DFT results

[HSE06] La3TiAlS7 [P63], Br substituting for S (site 3 of 3), 1 in 14 (remark: doubtful): electron spin polarization in an energy window around E_F = -3.28 %